{"formula": "non-crystalline C0.54B0.46 (2.424 g/cm3)", "xc": "r2SCAN+rVV10", "remark": "a learned potential made the glass", "Young's modulus [GPa]": 308.838, "mean coordination": 3.817, "mean bond length [Å]": 1.597, "formation energy [eV/atom]": 0.374, "pressure [GPa]": 0.426}
{"formula": "non-crystalline silicon-boron-nitrogen (33 at.% Si, 48 at.% B and 19 at.% N, 2.093 g/cm3)", "xc": "r2SCAN+rVV10", "remark": "a learned potential made the glass", "Young's modulus [GPa]": 139.203, "mean coordination": 4.088, "mean bond length [Å]": 1.892, "formation energy [eV/atom]": -0.066, "pressure [GPa]": -4.197}
{"formula": "non-crystalline BCH (atomic ratio B:C:H = 61:6:33, 1.911 g/cm3)", "xc": "r2SCAN+rVV10", "remark": "a learned potential made the glass", "Young's modulus [GPa]": 173.068, "mean coordination": 5.818, "mean bond length [Å]": 1.751, "formation energy [eV/atom]": 0.097, "pressure [GPa]": 9.007}
{"formula": "non-crystalline silicon-carbon (29 at.% Si and 71 at.% C, 2.052 g/cm3)", "xc": "r2SCAN+rVV10", "remark": "a learned potential made the glass", "Young's modulus [GPa]": 147.644, "mean coordination": 3.280, "mean bond length [Å]": 1.750, "formation energy [eV/atom]": 0.574, "pressure [GPa]": -4.284}